DFT results

Q: What does MACE-MPA-0 (machine-learned potential) give for a neutral vacancy on the Zr sublattice in cubic BaZrO3 in No. 221 (40-atom cell, from the pure elements)?
A: The defect formation energy is 15.73 eV.

Q: What does DFT (LDA) give for Si2GeSn in R3m?
A: The DOS within ~0.4 eV of EF is 0.097 states/eV per atom.

Q: What does DFT-r2SCAN give for a (010)-oriented Ta3WMo2 surface in No. 38 (4.8 Å film)?
A: The DOS within ~0.2 eV of EF is 0.990 states/eV per atom.

Task: estimate the DFT (LDA) result for a (110) surface slab of Fe (about 14 Å thick, with Ru for the outermost Fe).
Answer: net magnetization 1.54 Bohr magnetons per atom